Simulation summary

Ir₆InSn₂B₃ (Pmma, orthorhombic); DFT (r2SCAN); volume: 14 Å³/atom
Ca₃GaAs₃ (Pnma, orthorhombic); DFT (r2SCAN); net magnetic moment: 0.0 μB/atom
LiSiSe₂ (P2/c, monoclinic); r2SCAN+rVV10; formation energy: -0.8 eV/atom
diniobium pentoxide (Nb₂O₅) (Pnma, orthorhombic); DFT (r2SCAN); density: 4.51 g/cm³; cohesive energy: 6.72 eV/atom; vs observed: Nb2O5 (monoclinic): density 4.6 g/cm³; Nb2O5 (phase not stated): cohesive energy 6.85 eV per atom (atomization enthalpy at 298 K, from measured heats, thermochemical cycle)
ordered Mg₀.₅Zn₁.₅GaSbN₄ (P1, triclinic); r2SCAN+rVV10; formation energy: -0.3 eV/atom
calcium indium oxide (CaIn₂O₄) (Fd3̄m, cubic); DFT (r2SCAN); shear modulus: 41 GPa; Young's modulus: 112 GPa
HfSnO₄ (P2/c, monoclinic), fluorine substitutional on oxygen; the study of a defect in HSE06 (with r2SCAN's lattice and size correction); dopant donor level below the conduction-band bottom, by HSE06: 0.80 eV; defect's acceptor level by HSE06, above the valence-band top: 4.44 eV; defect's deepest level by HSE06, from the nearer band edge: 0.80 eV
LiBa₂AgTe₂F₂ (Pccm, orthorhombic); DFT (r2SCAN); volume: 25 Å³/atom
Li₃Zn₄GaAl₂Si₁₀S₁₀ (C2/m, monoclinic); hybrid DFT (HSE06); theoretical band gap: 1.2 eV
La2Si2O7 (C2/m), (110) surface; DFT (r2SCAN); surface energy: 1.0 J/m2
MgZn₅Ti₁₂O₃₀ (Pm, monoclinic); DFT (r2SCAN); net magnetic moment: 0.0 μB/atom
La4PtCu2Si3HCl (R3m); DFT (r2SCAN); formation energy: -1.0 eV/atom
In2WO6 (P321); hybrid DFT (HSE06); net magnetic moment: 0.0 μB/atom
CsRbGaAlSe4 (C2); hybrid DFT (HSE06); theoretical least direct gap: 3.46 eV; theoretical band gap with spin-orbit coupling: 3.43 eV
InBrF2 (Cc); r2SCAN+rVV10; theoretical band gap: 2.2 eV
Ru₁₅RhSi₁₆ (Fm3̄m, cubic); DFT (r2SCAN); volume: 12 Å³/atom
Bi3Ga5O12 (P1); DFT (r2SCAN); bulk modulus: 98 GPa
K2CaTiO4 (Pbcm); r2SCAN+rVV10; volume: 14 Å³/atom
half-Heusler HfPdSn (F4̄3m, cubic); DFT (r2SCAN); density: 10.60 g/cm³; energy above competing phases: -172 meV/atom; cohesive energy: 5.35 eV/atom
ordered GeTe₀.₇₅Se₀.₂₅ (R3m, rhombohedral); r2SCAN+rVV10; density: 5.92 g/cm³; energy above competing phases: 47 meV/atom; cohesive energy: 3.37 eV/atom
MgZnS2 (P-4m2), (100) surface; DFT (r2SCAN); surface energy: 0.6 J/m2
BaAc₂O₄ (R3̄m, rhombohedral), (011̄5)-oriented surface; DFT (r2SCAN) (remark: on (01−15), C next to Ac and Ba, H to O); energy of CH4's fragments side by side in r2SCAN: 0.40 eV
Rb₄Y₃BiO₈ (P6₃/mmc, hexagonal); r2SCAN+rVV10; shear modulus: 48 GPa; Young's modulus: 122 GPa
Mo4Ga2C3 (P-6m2); DFT (r2SCAN); density: 8.32 g/cm³; energy above competing phases: 67 meV/atom; cohesive energy: 5.77 eV/atom; states at Fermi level: 0.40 per eV per atom